Simulation summary

[GGA-PBE] AgTa3W4 [Pm, No. 6]: heat of formation = 0.15 eV/atom
[PBE+U] CrCuO3 [Cc, No. 9]: heat of formation = -1.45 eV/atom